When a Zn atom (bonded to 4 O; 3.80 Å from the defect) at an O vacancy holding one H (charge -1; as H on metal; the missing O was bonded to 1 In, 1 Ga and 2 Zn; nearest metals Zn at 1.6 Å, In at 1.6 Å, Zn at 2.1 Å, Zn at 2.4 Å and Ga at 2.9 Å) in amorphous InGaZnO_x (In/Ga/Zn molar ratio 1/1/4) is calculated with LAK on r2SCAN geometries (remark: such values missed their lab check; a learned potential made the glass; it may ionize in a larger cell; metals trap two of the electrons, and in HSE06 such forms are almost never as stable as charge +1), the nuclear quadrupole coupling constant C_Q of ⁶⁷Zn is 19.5 MHz.
We ran r²SCAN on a Zn atom (bonded to 5 O; 3.07 Å from the defect) at interstitial H (charge -1; as a hydroxyl; nearest metals Zn at 2.4 Å, Ga at 2.5 Å, Zn at 2.5 Å, Zn at 2.5 Å and Ga at 3.0 Å) in Ga-Zn-O in the amorphous phase (Ga:Zn at. ratio 1:2) (remark: such values missed their lab check; a learned potential made the glass; metals trap two of the electrons, and in HSE06 such forms are almost never as stable as charge +1) and found that its nuclear quadrupole coupling constant C_Q of ⁶⁷Zn is 10.5 MHz and its quadrupole asymmetry parameter η is 0.77.
When a Zn atom (with a share of the trapped electrons; neighbours O at 1.94 and 2.10 Å; nearest metal Zn at 2.59 Å; 2.65 Å from the defect) at interstitial H (charge -1; as a hydroxyl; nearest metals Zn at 2.5 Å, Zn at 2.6 Å, In at 2.7 Å, In at 2.9 Å and Zn at 2.9 Å) in amorphous In-Ga-Zn oxide (In:Ga:Zn = 2:1:3) is calculated with HSE06 on r2SCAN geometries (remark: such values missed their lab check; a learned potential made the glass; it may ionize in a larger cell; metals trap two of the electrons, and in HSE06 such forms are almost never as stable as charge +1), the nuclear quadrupole coupling constant C_Q of ⁶⁷Zn is 32.7 MHz and the quadrupole asymmetry parameter η is 0.73.
We ran LAK on r2SCAN geometries on a Zn atom (bonded to 4 O at 1.94 to 2.05 Å) in amorphous InGaZnO_x (In/Ga/Zn molar ratio 1/3/2) (defect-free, quenched sample 4) (remark: such values missed their lab check; a learned potential made the glass; the sign means little, as η is near 1) and found that its nuclear quadrupole coupling constant C_Q of ⁶⁷Zn is 7.5 MHz.
We ran LAK on r2SCAN geometries on a Zn atom (bonded to 3 O; to 4 O without the defect; 1.71 Å from the defect) at an O vacancy (charge 0; the missing O was bonded to 2 In and 2 Zn; nearest metals Zn at 1.6 Å, Zn at 1.7 Å, In at 1.9 Å, In at 2.6 Å and Ga at 3.4 Å) in amorphous In-Ga-Zn oxide (In:Ga:Zn = 2:1:2) (remark: such values missed their lab check; a learned potential made the glass) and found that its nuclear quadrupole coupling constant C_Q of ⁶⁷Zn is 19.2 MHz.
When a Zn atom (bonded to 4 O; 3.65 Å from the defect) at interstitial H (charge +1; as a hydroxyl; nearest metals In at 2.5 Å, In at 2.7 Å, In at 2.7 Å, In at 2.7 Å and Zn at 2.7 Å) in amorphous In-Ga-Zn oxide (In:Ga:Zn = 2:2:1) is calculated with r²SCAN (remark: such values missed their lab check; a learned potential made the glass; includes a lasting rearrangement of the glass), the nuclear quadrupole coupling constant C_Q of ⁶⁷Zn is 15.9 MHz and the quadrupole asymmetry parameter η is 0.46.
We ran HSE06 on r2SCAN geometries on a Zn atom (bonded to 4 O at 1.89 to 2.03 Å) in amorphous In-Zn oxide (In:Zn = 1:3) (defect-free, quenched sample 2) (remark: such values missed their lab check; a learned potential made the glass) and found that its nuclear quadrupole coupling constant C_Q of ⁶⁷Zn is 18.4 MHz.
We ran LAK on r2SCAN geometries on a Zn atom (bonded to 4 O; 2.61 Å from the defect) at interstitial H (charge -1; as H on metal; nearest metals Zn at 1.7 Å, Zn at 1.7 Å, Zn at 2.6 Å, Zn at 2.8 Å and Zn at 3.3 Å) in InGaZnO4 (amorphous) (remark: such values missed their lab check; a learned potential made the glass; usually not the lowest form at this charge; includes a lasting rearrangement of the glass; the sign means little, as η is near 1) and found that its nuclear quadrupole coupling constant C_Q of ⁶⁷Zn is -10.6 MHz.
We ran HSE06 on r2SCAN geometries on a Zn atom (bonded to 4 O; to 5 O without the defect; 2.43 Å from the defect) at interstitial H (charge +1; as a hydroxyl; nearest metals Ga at 2.3 Å, Ga at 2.4 Å, Zn at 2.4 Å, Ga at 2.7 Å and Ga at 2.8 Å) in Ga-Zn-O in the amorphous phase (Ga:Zn at. ratio 5:1) (remark: such values missed their lab check; a learned potential made the glass) and found that its nuclear quadrupole coupling constant C_Q of ⁶⁷Zn is -21.7 MHz.
When a Zn atom (bonded to 4 O; 2.81 Å from the defect) at interstitial H (charge -1; as a hydroxyl; nearest metals Ga at 2.5 Å, In at 2.8 Å, Zn at 2.8 Å, Zn at 3.2 Å and Ga at 3.3 Å) in amorphous InGaZnO_x (In/Ga/Zn molar ratio 3/1/2) is calculated with r²SCAN (remark: such values missed their lab check; a learned potential made the glass; it may ionize in a larger cell; metals trap two of the electrons, and in HSE06 such forms are almost never as stable as charge +1; the sign means little, as η is near 1), the nuclear quadrupole coupling constant C_Q of ⁶⁷Zn is -23.3 MHz and the quadrupole asymmetry parameter η is 0.91.
When a Zn atom (bonded to 3 O; to 4 O without the defect; 1.75 Å from the defect) at an O vacancy (charge 0; the missing O was bonded to 2 In and 1 Zn; nearest metals In at 1.7 Å, Zn at 1.7 Å, In at 1.8 Å, Zn at 3.4 Å and Zn at 3.5 Å) in amorphous In-Zn oxide (In:Zn = 1:1) is calculated with LAK on r2SCAN geometries (remark: such values missed their lab check; a learned potential made the glass), the nuclear quadrupole coupling constant C_Q of ⁶⁷Zn is 31.4 MHz.
When a Zn atom (bonded to 4 O; 3.26 Å from the defect) at interstitial H (charge -1; as a hydroxyl; nearest metals In at 2.6 Å, Zn at 2.6 Å, In at 2.7 Å, Zn at 2.7 Å and In at 2.8 Å) in amorphous In-Ga-Zn oxide (In:Ga:Zn = 5:1:6) is calculated with r²SCAN (remark: such values missed their lab check; a learned potential made the glass; the structure isn't a minimum in HSE06; it may ionize in a larger cell; metals trap two of the electrons, and in HSE06 such forms are almost never as stable as charge +1), the nuclear quadrupole coupling constant C_Q of ⁶⁷Zn is -21.8 MHz and the quadrupole asymmetry parameter η is 0.25.
We ran LAK on r2SCAN geometries on a Zn atom (bonded to 4 O at 1.89 to 2.13 Å) (the lower in coupling of 2 such) in Ga-Zn-O in the amorphous phase (Ga:Zn at. ratio 1:5) (defect-free, quenched sample 1) (remark: such values missed their lab check; a learned potential made the glass) and found that its nuclear quadrupole coupling constant C_Q of ⁶⁷Zn is 28.3 MHz.
When a Zn atom (bonded to 4 O at 1.89 to 2.05 Å) in amorphous In-Ga-Zn oxide (In:Ga:Zn = 1:1:2) (defect-free, quenched sample 6) is calculated with HSE06 on r2SCAN geometries (remark: such values missed their lab check; a learned potential made the glass), the nuclear quadrupole coupling constant C_Q of ⁶⁷Zn is -18.0 MHz.
We ran HSE06 on r2SCAN geometries on a Zn atom (bonded to 4 O at 1.95 to 2.01 Å) in amorphous InGaZnO_x (In/Ga/Zn molar ratio 4/2/3) (defect-free, quenched sample 6) (remark: such values missed their lab check; a learned potential made the glass) and found that its nuclear quadrupole coupling constant C_Q of ⁶⁷Zn is 10.9 MHz.
When a Zn atom (bonded to 4 O; to 5 O without the defect; 2.91 Å from the defect) at an O vacancy (charge 0; the missing O was bonded to 1 Ga and 3 Zn; nearest metals Zn at 1.4 Å, Zn at 1.6 Å, Zn at 2.0 Å, Ga at 2.5 Å and Zn at 2.9 Å) in amorphous In-Ga-Zn oxide (In:Ga:Zn = 1:3:6) is calculated with r²SCAN (remark: such values missed their lab check; a learned potential made the glass), the nuclear quadrupole coupling constant C_Q of ⁶⁷Zn is 42.5 MHz and the quadrupole asymmetry parameter η is 0.42.
When a Zn atom (bonded to 4 O at 1.96 to 1.99 Å) (the lower in coupling of 2 such) in In-Zn-O in the amorphous phase (In:Zn at. ratio 1:2) (defect-free, quenched sample 1) is calculated with r2SCAN with semicore states (remark: such values missed their lab check; a learned potential made the glass; the sign means little, as η is near 1), the nuclear quadrupole coupling constant C_Q of ⁶⁷Zn is 13.8 MHz.
We ran LAK on r2SCAN geometries on a Zn atom (bonded to 4 O at 1.88 to 2.09 Å) in amorphous InGaZnO_x (In/Ga/Zn molar ratio 3/1/1) (defect-free, quenched sample 1) (remark: such values missed their lab check; a learned potential made the glass) and found that its nuclear quadrupole coupling constant C_Q of ⁶⁷Zn is 21.6 MHz.
When a Zn atom (bonded to 4 O; 3.34 Å from the defect) at an O vacancy (charge 0; the missing O was bonded to 3 Ga; nearest metals Ga at 1.6 Å, Ga at 1.7 Å, Ga at 2.4 Å, Ga at 2.8 Å and Ga at 3.2 Å) in amorphous InGaZnO_x (In/Ga/Zn molar ratio 1/4/1) is calculated with r²SCAN (remark: such values missed their lab check; a learned potential made the glass), the nuclear quadrupole coupling constant C_Q of ⁶⁷Zn is 18.3 MHz and the quadrupole asymmetry parameter η is 0.79.
When a Zn atom (neighbours O at 1.95, 1.99 and 2.01 Å; H at 1.63 Å; nearest metal Zn at 2.81 Å; 1.63 Å from the defect) at an O vacancy holding one H (charge -1; as H on metal; the missing O was bonded to 4 Zn; nearest metals Zn at 1.8 Å, Zn at 1.9 Å, Zn at 2.2 Å, Zn at 2.8 Å and Zn at 3.4 Å) in In-Zn-O in the amorphous phase (In:Zn at. ratio 1:5) is calculated with r²SCAN (remark: such values missed their lab check; a learned potential made the glass; it may ionize in a larger cell; metals trap two of the electrons, and in HSE06 such forms are almost never as stable as charge +1), the nuclear quadrupole coupling constant C_Q of ⁶⁷Zn is -14.1 MHz and the quadrupole asymmetry parameter η is 0.45.